DFT results

Pd₃AuTe₈ (C2/m) by vdW-DF2 => D(E) averaged from about 0.4 eV below to about 0.4 eV above EF 0.520 states/eV per atom
(101̄0) Ta₂RuFe₃ surface (P6₃/mmc), 12.4 Å film by HSE12 (remark: doubtful) => E_vac − EF 4.21 eV
BaSrCo₄P₈ (P4/mmm) by MACE-MPA-0 (machine-learned potential) => volume per atom 17.1 Å3/atom
Au₁₂ZnCu₃ (Im3̄m) by r²SCAN => volume per atom 16.3 Å3/atom
Hf₂Zr₂TiS₁₀ (Cm), neutral S monovacancy (site 10 of 10), 30-atom cell, from the pure elements by rev-vdW-DF2 (remark: doubtful) => formation energy E_f 3.48 eV
Co₂PtPdSi₂ (P4mm), substitutional Fe impurity at the Co site, 25% Fe by HSE06 => D(E) averaged from about 0.4 eV below to about 0.4 eV above EF 0.190 states/eV per atom, spin polarization P close to the Fermi level -48.00 %, M_tot per cell 4.538 μB, maximum spin magnetic moment on a single atom 2.909 μB
Pd₅Au₂Te (I4/mmm) by PET-OMAD-S (machine-learned potential) => elastic stiffness c44 59.69 GPa, Voigt-Reuss-Hill Poisson ratio ν_VRH 0.388, isotropic aggregate VP 3.959 km s⁻¹, transverse acoustic velocity vT in polycrystalline form 1.695 km s⁻¹, Debye characteristic temperature from elastic data 226.4 K
Ba2SrFeSn2O9 (P3m1) by MACE-MPA-0 (machine-learned potential) => Voigt–Reuss–Hill shear modulus 63.24 GPa, Hill Young's modulus EH 161.9 GPa, maximum zone-centre phonon frequency ω_max of the modelled cell 670.2 cm^-1, Voigt-Reuss-Hill Poisson ratio ν_VRH 0.280, isotropic aggregate VP 5.718 km s⁻¹, transverse acoustic velocity vT in polycrystalline form 3.159 km s⁻¹
HfZr2Fe4Co5 (P1) by PBEsol => volume per atom 12.9 Å3/atom
SrCoGe₂O₆ (C2/c) by r²SCAN => maximum spin magnetic moment on a single atom 2.662 μB
Sc₃InGaN₅ (Imm2), substitutional Cd impurity at the In site, 1 in 5 by HSE06 => calculated maximum gap around the Fermi energy 2.108 eV, calculated HOMO-LUMO gap 0.000 eV
AuNiSb (F4̄3m), substitutional Pt impurity at the Au site, 1 in 8 by rSCAN (remark: doubtful: it includes the strain energy of another functional's geometry) => substitutional energy -0.32 eV
(110) Mg₂YNi surface (Cmcm), 11.1 Å film by r²SCAN => surface formation energy 1.19 J/m²
ZrPbO₄ (I4₁md) by HSE06 => calculated direct gap Eg,dir 2.408 eV
ScGa3Al3N7 (R3m) by MACE-MPA-0 (machine-learned potential) => K0 221 GPa
Ca₅Mg (P6̄m2), neutral interstitial H atom, 24-atom cell by HSE06 => D(E) averaged from about 0.4 eV below to about 0.4 eV above EF 0.843 states/eV per atom
Zr₂Co₁₂P₇ (P6̄), substitutional Te impurity at the P site (site 1 of 3), 1 in 14 by BEEF-vdW => D(E) averaged from about 0.4 eV below to about 0.4 eV above EF 0.722 states/eV per atom, M_tot per cell 6.594 μB, maximum spin magnetic moment on a single atom 0.465 μB
(100) V₅W₂Cr surface (I4/mmm), 6.3 Å film by MACE-MPA-0 (machine-learned potential) => surface formation energy 2.68 J/m²
D019 trititanium aluminide, substitutional Y impurity at the Ti site, 1 in 18 by BEEF-vdW => substitutional energy 1.26 eV
MgCd2HgTe4 (Amm2), neutral Mg vacancy, 32-atom cell, from the pure elements by r²SCAN => formation energy E_f 3.93 eV
(0001) Ti₃AsSe₃ surface (P6₃/m), 8.8 Å film by r²SCAN => surface formation energy 0.96 J/m²
Cs₂SrPb₂Se₄ (C2/m) by HSE03 => CBM effective mass 0.38 m_0
Mg₂GaPN₄ (Pmn2₁), substitutional Ge impurity at the Ga site, 1 in 4 by PBEsol => M_tot per cell 0.926 μB, maximum spin magnetic moment on a single atom 0.136 μB
Hf₂Pt₂Se₃Te₅ (Cm), substitutional Sb impurity at the Te site (site 4 of 5), 20% Sb by r2SCAN+rVV10 => D(E) averaged from about 0.4 eV below to about 0.4 eV above EF 0.231 states/eV per atom
Pd₉Al₂Bi (P4/mmm), substitutional Ag impurity at the Pd site (site 1 of 4), 1 in 36 by PET-OMat-S (machine-learned potential) => substitutional energy 0.67 eV
Ag₂In₂S₃O (Pm) by PBEsol => K0 51 GPa
LaPdSn2 (Cmcm), (100) surface, 6.7 Å film by r²SCAN => E_vac − EF 3.76 eV
(100) Ta₂VRu₅ surface (Pbam), 10.7 Å film by r²SCAN => mean nearest-neighbour distance 2.486 Å, film thickness (nucleus to nucleus) 9.490 Å, minimum distance between any two atoms 2.284 Å
Zr₅TiN₆ (P3̄m1) by r2SCAN+D3(BJ)-ATM => D(E) averaged from about 0.4 eV below to about 0.4 eV above EF 0.337 states/eV per atom
Ta4Se3S5 (Cm) by MS-PBEl (remark: doubtful: it includes the strain energy of another functional's geometry) => mixing energy relative to TaS₂ and TaSe₂ in the R3̄m structure -0.126 meV/atom
PtSSe (P3m1) by r2SCAN+D3(BJ) => cell parameter a 3.636 Å, cell length c 20.76 Å
K2CdCl4 (C2/m) by r2SCAN+D3(BJ) (remark: doubtful: it relaxed to a cell whose proportions differ from the given one's by over 8%) => volume per atom 26.3 Å3/atom